Computed values

Within r2SCAN ΔSCF, the nearest metal to an H on metal at an O vacancy holding two H (charge +2) in non-crystalline Ga2O3 (remark: not checked against measurements; a learned potential made the glass) is found to have a 1-standard-deviation spread of the Ga 2p XPS chemical shift over the 8 sites at which that atom is gallium of 0.34 eV.
The metal atom (of those within 4 Å) whose 1s level changes most at interstitial H (charge +1) in amorphous In-Ga oxide (In:Ga = 1:2) was studied in r2SCAN ΔSCF (remark: not checked against measurements; a learned potential made the glass; some sites include a lasting rearrangement of the glass), where its 1-standard-deviation spread of the Ga 2p XPS chemical shift over the 21 sites at which that atom is gallium equals 0.22 eV.
Within r2SCAN ΔSCF, the nearest metal to an H on metal at an O vacancy holding one H (charge +1) in amorphous In-Ga oxide (In:Ga = 2:1) (remark: not checked against measurements; a learned potential made the glass; some sites aren't minima in HSE06; some sites include a lasting rearrangement of the glass) is found to have a 1-standard-deviation spread of the Ga 2p XPS chemical shift over the 14 sites at which that atom is gallium of 0.26 eV.
Within LAK ΔSCF on r2SCAN geometries, the nearest metal to an H on metal at an O vacancy holding one H (charge -1; with two electrons trapped on metals) in amorphous InGaZnO4 of low density (5.53 g/cm³) (remark: not checked against measurements; a learned potential made the glass; some sites may ionize in a larger cell; some sites aren't minima in HSE06; some sites include a lasting rearrangement of the glass; most sites are probably less stable than at charge +1) is found to have a 1-standard-deviation spread of the Ga 2p XPS chemical shift over the 15 sites at which that atom is gallium of 0.35 eV.